Calculated properties

- CsLaO₂ (space group P6₃/mmc, no. 194), constrained to the FrLaO₂ lattice: DFT-HSE06 computed direct band gap 4.231 eV